Q: What does r2SCANh give for Cu2CoIrS4 (space group Pm) (remark: doubtful)?
A: The cell volume per atom is 17.3 Å³/atom.

Q: What does SevenNet-l3i5 (machine-learned potential) give for InZrPd2 (space group P4/mmm)?
A: The cell volume per atom is 19.0 Å³/atom.